DFT results

CsHTe3 (P2_1, monoclinic) was studied in r²SCAN, where its formation energy equals -0.40 eV per atom.
Within r²SCAN, ordered CuBS1.5Se0.5 (C2, monoclinic) is found to have a formation energy of -0.39 eV per atom.